Simulation summary

Q: What does DFT (PBEsol) give for the Ti-Ta-Nb-Co compound TiTa₂NbCo₈ (R3m) (-0.8% [0001] uniaxial strain)?
A: The average volume per atom is 12.1 Å³ per atom.

Q: What does rev-vdW-DF2 give for LiBS₂ (P3m1) (+1% [0001] uniaxial strain)?
A: The directional harmonic mean hole mass ⟨1/mh*⟩⁻¹ is 0.863 m₀, the E_strained − E_unstrained is 0.555 meV per atom and the uniaxial stress (+ tensile, − compressive) is 1.170 GPa.

Q: What does r2SCAN meta-GGA give for ordered Hf₀.₅Zr₀.₅O₂ (Pc) ((010) biaxial strain, ε = -0.5%)?
A: The lowest optical phonon frequency at Γ (imaginary shown as negative) is 119.5 1/cm, the ε∞ (isotropic average) is 4.710 and the directionally averaged long-wavelength refractive index is 2.170.

Q: What does MACE-MPA-0 (machine-learned potential) give for Zr₂GeSiO₈ (I4̄) (uniaxially strained by -3.6% along [001], zero transverse strain)?
A: The E_strained − E_unstrained is 14.05 meV per atom and the uniaxial stress (+ tensile, − compressive) is -12.37 GPa.

Task: estimate the DFT (PBE) result for a nanosheet of HfZrSe₂Te₂ (uniaxially strained by +2% along a shortest lattice vector).
Answer: unit cell dimension a 3.905 angstrom, lattice constant b 6.703 angstrom, mean nearest-neighbour (NN) spacing 2.767 angstrom, thickness between the outermost atoms 3.707 angstrom, smallest first-neighbour distance of tellurium 2.898 angstrom and maximum distance from Te to its first-shell neighbors 2.917 angstrom

Task: estimate the DFT (PBE) result for scandium indium gallium nitride (Sc₃InGa₂N₆) (Cm) ((001) biaxial strain, ε = +1.5%).
Answer: computed electronic band gap 1.38 eV

Task: estimate the HSE06 hybrid DFT result for HfNiSi (F-43m) (-2.25% biaxial strain in the (001) plane).
Answer: computed electronic band gap 0.78 eV

Q: What does DFT-LDA give for lithium niobium bismuth oxide (Li₂NbBiO₆) (R3) (+2% [0001] uniaxial strain)?
A: The effective mass of electrons is 0.60 m₀.

Task: estimate the DFT (PBEsol) result for the Na-Pb compound NaPb₃ (P4/mmm) ((110) biaxial strain, ε = -2.25%) (remark: doubtful).
Answer: density of states within about 0.2 eV of the Fermi energy 0.502 states/eV per atom, mean Fermi velocity ⟨vF⟩ 5.556 10⁵ m/s and E_strained − E_unstrained 4.016 meV per atom

Task: estimate the DFT (PBE) result for indium gallium arsenide (In₂Ga₅As₇) (R3m) ((0001) biaxial strain, ε = +2%) (remark: doubtful: the gap is so narrow that the bands may be crossed or inverted).
Answer: computed lowest direct band-gap energy E_dir 0.042 eV

Task: estimate the DFT (PBEsol) result for potassium lead arsenide (KPbAs) (P6₃/mmc).
Answer: density of states within about 0.2 eV of the Fermi energy 0.579 states/eV per atom

In experiments on CuI (F-43m) at ambient pressure, the band gap is 2.95 eV (298 K).
Q: What does HSE06 hybrid DFT give for gamma-CuI (F-43m) (at 8 GPa)?
A: The computed electronic band gap is 3.02 eV.

Q: What does DFT (PBE) give for Ag2TaNbO6 (R3) (remark: doubtful: it includes the strain energy of another functional's geometry)?
A: The enthalpy of formation is -1.90 eV atom⁻¹.

Task: estimate the PET-OMat-S (machine-learned potential) result for ReSTe (F4̄3m).
Answer: VRH shear modulus G 42.44 GPa, Hill Young's modulus EH 106.5 GPa, elastic stiffness constant C11 115.8 GPa, elastic stiffness constant C12 50.41 GPa, elastic stiffness constant C44 50.54 GPa and ν (Hill average) 0.254

Q: What does WC give for vacancy-ordered double perovskite Cs₂PdI₆ (fixed Rb₂PdI₆ cell) (remark: doubtful)?
A: The VRH shear modulus G is 4.90 GPa, the Hill Young's modulus EH is 13.57 GPa, the elastic stiffness constant C11 is 21.01 GPa, the elastic stiffness constant C12 is 19.16 GPa, the elastic stiffness constant C44 is 12.24 GPa and the ν (Hill average) is 0.386.

Task: estimate the DFT (PBEsol) result for strontium hafnium ruthenium oxide (Sr₂HfRuO₆) (I4/m).
Answer: density of states within about 0.2 eV of the Fermi energy 0.278 states/eV per atom, spin polarisation in the vicinity of the Fermi level -96.76 % and max. atomic spin moment ms 1.059 μ_B